hafnium(IV) oxide (space group Pca2_1), lanthanum atom occupying a hafnium lattice site next to a magnesium atom occupying a hafnium lattice site, charge 0, spin 1/2, about C1 symmetry, nucleus: O with 2 Hf at 2.11 to 2.17 Å and 1 Mg at 2.46 Å, with the most spin | DD-PBE0 on HSE06 geometries (remark: the electron may be partly the host's own) | isotropic hyperfine interaction with the oxygen-17 nucleus: -41.3 MHz | uniaxial hyperfine constant b of the oxygen-17 nucleus (A∥ = a + 2b): -118 MHz | electric quadrupole interaction constant eQV_zz/h of O-17: -13.3 MHz | net unpaired spin inside the atomic Voronoi polyhedron: 0.773 electrons
corundum (aluminum(III) oxide), molybdenum interstitial defect, charge +1, spin 1/2, about Ci symmetry, nucleus: O with 4 Al at 1.87 to 2.11 Å and 1 Mo at 2.14 Å, 2.14 Å from the atom with the most spin, mean of 2 alike | HSE06 | isotropic hyperfine interaction with the oxygen-17 nucleus: -0.11 MHz | uniaxial hyperfine constant b of the oxygen-17 nucleus (A∥ = a + 2b): -2.53 MHz | electric quadrupole interaction constant eQV_zz/h of O-17: 1.72 MHz | EFG asymmetry (V_xx − V_yy)/V_zz: 0.52 | net unpaired spin inside the atomic Voronoi polyhedron: 0.019 electrons | atomic p spin population ρ_p (PAW sphere): 0.006 electrons
monoclinic zirconium(IV) oxide, fluorine atom occupying an oxygen lattice site next to a hafnium atom occupying a zirconium lattice site, charge 0, spin 1/2, on the O site with 3 Zr at a mean 2.09 Å, about C1 symmetry, nucleus: O with 4 Zr at 2.16 to 2.26 Å, 4.0 Å from the atom with the most spin | r2SCAN on HSE06 geometries (remark: in a test radical the isotropic part was over 25% off the all-electron value) | isotropic hyperfine interaction with the oxygen-17 nucleus: -2.33 MHz | uniaxial hyperfine constant b of the oxygen-17 nucleus (A∥ = a + 2b): -2.48 MHz
beta-gallium sesquioxide (space group C2/m), iron atom occupying a gallium lattice site next to an indium atom occupying a gallium lattice site, charge +1, spin 2, on the Ga site with 6 O at a mean 2.00 Å and the Ga site with 6 O at a mean 2.00 Å, about C1 symmetry, nucleus: O with 2 Ga at 1.84 Å and 1 Fe at 1.97 Å, 1.97 Å from the atom with the most spin | DD-PBE0 on HSE06 geometries (remark: the ground state is unsure) | isotropic hyperfine interaction with the oxygen-17 nucleus: -24.3 MHz | uniaxial hyperfine constant b of the oxygen-17 nucleus (A∥ = a + 2b): -3.11 MHz | electric quadrupole interaction constant eQV_zz/h of O-17: 6.02 MHz | net unpaired spin inside the atomic Voronoi polyhedron: 0.139 electrons
rutile (titanium(IV) oxide), palladium atom occupying a titanium lattice site, charge -1, spin 1/2, about D2h symmetry, nucleus: O with 3 Ti at 1.94 to 1.96 Å, 4.56 Å from the atom with the most spin, mean of 2 alike | DD-PBE0 on HSE06 geometries | isotropic hyperfine interaction with the oxygen-17 nucleus: -2.53 MHz | uniaxial hyperfine constant b of the oxygen-17 nucleus (A∥ = a + 2b): -1.02 MHz | electric quadrupole interaction constant eQV_zz/h of O-17: 1.25 MHz | net unpaired spin inside the atomic Voronoi polyhedron: 0.006 electrons
HfZrO4 (space group Pc), Cr on Hf's site, polar orthorhombic phase, Hf and Zr in alternate (001) planes, charge +1, spin 1/2, about C1 symmetry, nucleus: O with 2 Zr at 2.12 to 2.39 Å, 1 Cr at 2.13 Å and 1 Hf at 2.26 Å, 2.13 Å from the atom with the most spin | PBEsol on HSE06 geometries (remark: may be spin-contaminated) | isotropic hyperfine interaction with the oxygen-17 nucleus: 1.72 MHz | uniaxial hyperfine constant b of the oxygen-17 nucleus (A∥ = a + 2b): 2.03 MHz | electric quadrupole interaction constant eQV_zz/h of O-17: -2.15 MHz | net unpaired spin inside the atomic Voronoi polyhedron: 0.006 electrons
C-type yttrium sesquioxide, nitrogen atom occupying an oxygen lattice site next to a hydrogen interstitial defect, charge +1, spin 1/2, about C1 symmetry, nucleus: O with 4 Y at 2.30 to 2.34 Å, 2.72 Å from the atom with the most spin | HSE06 (remark: this charge is never the stable one) | isotropic hyperfine interaction with the oxygen-17 nucleus: -20.3 MHz | uniaxial hyperfine constant b of the oxygen-17 nucleus (A∥ = a + 2b): -19.4 MHz | electric quadrupole interaction constant eQV_zz/h of O-17: -2.06 MHz | EFG asymmetry (V_xx − V_yy)/V_zz: 0.54 | net unpaired spin inside the atomic Voronoi polyhedron: 0.117 electrons | N_s↑ − N_s↓ in the atom's PAW sphere: 0.003 electrons
MgO (space group Fm-3m), Sc on Mg's site next to a vacancy of O, charge 0, spin 1/2, about C2v symmetry, nucleus: O with 6 Mg at 2.07 to 2.11 Å, 4.61 Å from the atom with the most spin, mean of 2 alike | DD-PBE0 on HSE06 geometries | isotropic hyperfine interaction with the oxygen-17 nucleus: 4.24 MHz | uniaxial hyperfine constant b of the oxygen-17 nucleus (A∥ = a + 2b): 0.28 MHz | electric quadrupole interaction constant eQV_zz/h of O-17: -0.09 MHz | net unpaired spin inside the atomic Voronoi polyhedron: -0.003 electrons